Calculated properties

Sn2MnTiSr6O14 (space group Amm2); GGA-PBEsol (remark: doubtful: the cell and its end members may not have kept one structure); energy of mixing from Sr3MnSnO7 and Sr3TiSnO7 in the I4mm structure: -8.189 meV/atom
MoTiHf2N2(010) slab (space group Amm2), 7.5 Å film; GGA-PBEsol; work function: 3.77 eV